DFT results

amorphous 1:4:1 indium-gallium-zinc oxide, Ga atom (bonded to 4 O; 3.48 Å from the defect) at an O vacancy holding one H (charge +1; as H on metal; the missing O was bonded to 3 Ga; nearest metals Ga at 1.7 Å, Ga at 1.9 Å, Ga at 2.4 Å, Ga at 3.6 Å and Ga at 3.8 Å) / LAK on r2SCAN geometries (remark: such values missed their lab check; a learned potential made the glass) / ⁷¹Ga QCC (C_Q): -16.4 MHz